When cubic CuHg3Al8 (#221) is calculated with HSE06 hybrid DFT, the bulk modulus is 79 GPa.
When monoclinic Ga3Bi3TeSe5 (#8) is calculated with MACE-MPA-0 (machine-learned potential), the bulk modulus is 32 GPa.
We ran rVV10 on HfWSe2Te2 (P-6m2) and found that its bulk modulus is 36 GPa.
We ran GGA-PBEsol on GaAl2N2As (I-4m2) and found that its bulk modulus is 132 GPa.
When tetragonal RbLiMgSe2 (#119) is calculated with GGA-PBEsol, the bulk modulus is 26 GPa.
We ran r2SCAN meta-GGA on tetragonal Fe3CoPd2 (#123) and found that its bulk modulus is 181 GPa.
When tetragonal RbNaCdSnS4 (#82) is calculated with PET-OMAD-S (machine-learned potential), the bulk modulus is 27 GPa.
When BaPtZn2Si (I4mm) is calculated with GGA-PBEsol, the bulk modulus is 80 GPa.
When Mg2SiGeO6 (C2/m) is calculated with GGA-PBEsol, the bulk modulus is 192 GPa.
We ran PET-OMAD-S (machine-learned potential) on tetragonal AgCuSc2S4 (#121) and found that its bulk modulus is 70 GPa.
When SrGaInS4 (P4/nbm) is calculated with MACE-MPA-0 (machine-learned potential), the bulk modulus is 33 GPa.
When trigonal Al4NAs2P (#156) is calculated with GGA-PBEsol, the bulk modulus is 88 GPa.
As measured, MgSiO3 (enstatite, orthorhombic pyroxene) has a bulk modulus of 107.8 GPa (298 K, adiabatic, isotropic average). We ran rigid-ion Morse (force field) on MgSiO3 (C2/m) and found that its bulk modulus is 145 GPa.
When La3YSc4S12 (Pm) is calculated with GGA-PBEsol, the bulk modulus is 79 GPa.
We ran optB88-vdW on rhombohedral Al4NP3 (#160) and found that its bulk modulus is 94 GPa.
We ran SevenNet-0 (machine-learned potential) on trigonal TiTa2SiC4 (#156) and found that its bulk modulus is 206 GPa.
We ran GGA-PBEsol on rhombohedral LaFeCo2 (#166) and found that its bulk modulus is 105 GPa.
When tetragonal WCrN (#129) is calculated with MACE-MPA-0 (machine-learned potential), the bulk modulus is 236 GPa.
When trigonal HgBe7S5Se3 (#156) is calculated with GGA-PBEsol, the bulk modulus is 83 GPa.
We ran rVV10 on monoclinic W2O2ClF5 (#12) and found that its bulk modulus is 53 GPa.
When monoclinic InGa2AlSb4 (#8) is calculated with GGA-PBEsol, the bulk modulus is 50 GPa.
When monoclinic MgZn2SbAs (#12) is calculated with SevenNet-0 (machine-learned potential), the bulk modulus is 51 GPa.
We ran GGA-PBEsol on orthorhombic Nb2CoNi3Si4 (#21) and found that its bulk modulus is 211 GPa.
When tetragonal Ag2AlBO4 (#82) is calculated with SevenNet-0 (machine-learned potential), the bulk modulus is 140 GPa.